Calculated properties

Crystal & Space group & Method & Remark & Mixing energy relative to TaNbC$_{2}$ and TaNbP$_{2}$ in the P-6m2 structure [meV/atom] \\
\hline
TaNbCP & P-6m2 & LAK & doubtful: it includes the strain energy of another functional's geometry & 341.1 \\